DFT results

Ge2S3Te, ultrathin sheet, under an in-plane biaxial strain of +0.8% by r2SCAN+rVV10 -> density of states within about 0.2 eV of the Fermi level 0.206 states/eV per atom
TaLuN2 (space group P63/mmc, no. 194) by MS2 (remark: doubtful: the cell isn't fully relaxed) -> density of states within about 0.2 eV of the Fermi level 0.020 states/eV per atom
WHf2SSe5 (space group Cm), on the lattice of VHf2SSe5 by r2SCAN+D3(BJ) -> density of states within about 0.2 eV of the Fermi level 0.502 states/eV per atom
WMn2Al (space group P4/mmm) by rMS-RPBEl -> density of states within about 0.2 eV of the Fermi level 0.804 states/eV per atom, mean Fermi velocity 2.013 10⁵ m/s, largest spin moment on one atom 0.506 μB